Calculated properties

Q: What does HSE06 give for Hf substituting for Ga in Ga2Te5 (I4/m) (1 in 8) (remark: doubtful: it includes the strain energy of another functional's geometry)?
A: The substitutional energy is 0.36 eV.

Q: What does PBEsol give for a substitutional Sn impurity at the Ge site in Cu2GeS3 (Cmc21) (1 in 6)?
A: The substitutional energy is 0.11 eV.

Q: What does TM give for a substitutional Cu impurity at the Pd site (4-fold site) in Pd3Te4 (I41/amd) (1 in 12) (remark: doubtful: it includes the strain energy of another functional's geometry)?
A: The substitutional energy is 0.56 eV.

Task: estimate the HSE06 result for a substitutional Sn impurity at the Sb site (site 2 of 2) in GaAl3P2Sb2 (Cm) (1 in 12) (remark: doubtful: it includes the strain energy of another functional's geometry).
Answer: substitutional energy 1.41 eV

Q: What does MACE-MPA-0 (machine-learned potential) give for Ti substituting for Mo in Mo2Ga2C (P63/mmc) (1 in 16)?
A: The substitutional energy is -1.72 eV.

Task: estimate the TM result for a substitutional Pb impurity at the Sn site in Ag2FeSnSe4 (Pmn21) (1 in 4) (remark: doubtful: it includes the strain energy of another functional's geometry).
Answer: substitutional energy 0.66 eV

Task: estimate the HSE06 result for a substitutional Fe impurity at the Cu site (site 1 of 2) in AgCu6In (P-6m2) (1 in 18) (remark: doubtful: it includes the strain energy of another functional's geometry).
Answer: substitutional energy 0.64 eV

Task: estimate the HSE06 result for Cr substituting for V in Zr2TiVC4 (R3m) (1 in 4) (remark: doubtful: it includes the strain energy of another functional's geometry).
Answer: substitutional energy 1.42 eV

Q: What does r2SCAN give for a substitutional In impurity at the Mg site in Mg2Sc3Hf (P4/mmm) (1 in 8)?
A: The substitutional energy is -1.21 eV.

Task: estimate the HSE06 result for a substitutional Ga impurity at the Mo site in epsilon-MoO3 (1 in 8) (remark: doubtful: it includes the strain energy of another functional's geometry).
Answer: substitutional energy 4.11 eV

Q: What does HSE06 give for a substitutional W impurity at the Ca site in C14 Laves phase CaCd2 (1 in 12)?
A: The substitutional energy is 5.73 eV.

Task: estimate the r2SCAN result for a substitutional Sr impurity at the Ca site (11-fold site) in Ca2AuGe2 (C2/m) (1 in 12).
Answer: substitutional energy 0.15 eV